Calculated properties

GLLB-SC run on indium(III) selenide (P-3m1) finished: calculated excess of the least direct gap over the band gap in GLLB-SC = 0.49 eV
GLLB-SC run on wurtzite beryllium oxide finished: calculated excess of the least direct gap over the band gap in GLLB-SC = 0.00 eV
GLLB-SC run on Cs2SiS3 (C2/m) finished: calculated excess of the least direct gap over the band gap in GLLB-SC = 0.04 eV